Calculated properties

Within DFT-r2SCAN, a Zn atom (bonded to 4 O; 2.58 Å from the defect) at interstitial H (charge -1; as a hydroxyl; nearest metals Ga at 2.2 Å, Zn at 2.2 Å, Ga at 2.5 Å, Zn at 2.6 Å and In at 3.1 Å) in amorphous mixed oxide of indium, gallium and zinc in the atomic proportions 4:2:3 (remark: not checked against measurements; a learned potential made the glass; metals trap two of the electrons, and in HSE06 such forms are almost never as stable as charge +1; includes a lasting rearrangement of the glass; without the cell's charged background, about 0.2 eV higher per unit of positive charge; with the core hole its sign may differ) is found to have an initial-state Zn 1s binding-energy shift (relative to its element's mean in the defect-free film) of 0.24 eV and an initial-state Zn 1s binding-energy shift (relative to the same atom without the defect) of -0.12 eV.